Computed values

Within SCAN, MgLi5 (P-62m) is found to have a near-Fermi-level density of states (DOS, window half-width ≈ 0.2 eV) of 0.423 states/eV per atom. Mg4Sn3 (Immm) (under 0.5 GPa) was studied in DFT (r2SCAN), where its near-Fermi-level density of states (DOS, window half-width ≈ 0.2 eV) equals 0.369 states/eV per atom. ScNiTiSi2 (C2/m) was studied in vdW-DF2, where its near-Fermi-level density of states (DOS, window half-width ≈ 0.2 eV) equals 0.557 states/eV per atom. Al4W5 (P-3m1) was studied in MS-B86bl, where its near-Fermi-level density of states (DOS, window half-width ≈ 0.2 eV) equals 0.786 states/eV per atom. Within DFT (LDA), Au7Al (Fm-3m) is found to have a near-Fermi-level density of states (DOS, window half-width ≈ 0.2 eV) of 0.307 states/eV per atom. SrAg6As2 (P4/mmm) was studied in OFR2, where its near-Fermi-level density of states (DOS, window half-width ≈ 0.2 eV) equals 0.328 states/eV per atom. Within DFT-PBEsol, Ni3Au (P63/mmc) (same cell size and shape as Ni3In) is found to have a near-Fermi-level density of states (DOS, window half-width ≈ 0.2 eV) of 1.883 states/eV per atom, a spin polarization near the Fermi level of -77.32 %, a Hill shear modulus of 45.94 GPa, a polycrystalline Young's modulus (Hill) of 126.6 GPa, a C11 of 218.7 GPa and a C12 of 151.7 GPa. Within DFT (r2SCAN), Lu4ScCd5 (P4/mmm) is found to have a near-Fermi-level density of states (DOS, window half-width ≈ 0.2 eV) of 0.665 states/eV per atom.